AlGa₂NP₂ (I4̄m2, no. 119), -3.6% biaxial strain in the (001) plane, other dimensions held by PET-OMAD-S (machine-learned potential) -> elastic strain energy 33.61 meV/atom, avg. in-plane stress (+ = tension) -9.568 GPa
intermetallic VMnAl₂ (F4̄3m, no. 216), -3% uniaxial strain along [110] by DFT-r2SCAN -> frequency of the lowest Γ-point optical mode (negative values denote imaginary frequencies) 209.6 1/cm
BaNNbO₂ (P4mm, no. 99) by TM -> volume 14.4 A^3/atom
scandium tin nitride Sc₆Sn₂N (P3̄m1, no. 164) by BLYP -> enthalpy of formation -0.76 eV atom⁻¹
intermetallic NbRu₅Al₄ (P4/mmm, no. 123) by PET-OMat-S (machine-learned potential) -> frequency of the lowest Γ-point optical mode (negative values denote imaginary frequencies) 72.08 1/cm
lanthanum yttrium vanadium oxide LaYV₂O₈ (I4̄m2, no. 119) by DFT-PBEsol -> volume 14.1 A^3/atom
KSnFI2 (P21/m), +3% biaxial strain in the (001) plane by r2SCAN+D3(BJ) -> theoretical E_g^dir 2.770 eV
francium rubidium tantalum oxide FrRb₂TaO₄ (I4̄2m, no. 121), -1% biaxial strain in the (001) plane by PET-MAD-S 1.6 (machine-learned potential) -> volume 23.9 A^3/atom
hexagonal FeGe (P6/mmm, no. 191) by AM05+SOC -> N(E) within ~0.2 eV of E_F 0.865 states/eV per atom, largest on-site spin moment 1.446 μB, maximum absolute m_orb over all atomic sites 0.047 μB; vs measured: ordered moment 1.67 μB (hexagonal, for Fe, 4.2 K)
CuGaSn (P4/nmm) by PET-MAD-S 1.6 (machine-learned potential) -> elastic stiffness c44 21.47 GPa, Hill-averaged Poisson ratio 0.346, longitudinal sound velocity v_l (polycrystalline) 3.817 km s⁻¹, transverse elastic wave velocity in the polycrystal 1.851 km s⁻¹, Debye temperature from elastic constants 231.6 K
MoS₂Se₂V (P3m1, no. 156), at 1 GPa by rVV10 -> volume 19.2 A^3/atom
B₂GaP₃ (Imm2, no. 44) by DFT-PBEsol -> volume 14.0 A^3/atom
magnesium zinc cadmium sulfide MgZnCdS₃ (P1, no. 1) by DFT-HSE06 (remark: without LO-TO splitting) -> top zone-centre optical mode 350 1/cm
intermetallic YRhIn₂ (Cmcm, no. 63), +1.6% biaxial strain in the (100) plane by DFT-r2SCAN (remark: without LO-TO splitting) -> top zone-centre optical mode 177 1/cm
intermetallic HfZr₃ (Pmm2, no. 25) by DFT-HSE06 -> theoretical band gap E_g 0.00 eV
nickel zinc arsenide NiZnAs (P4/nmm, no. 129) by DFT-HSE06 -> volume 14.3 A^3/atom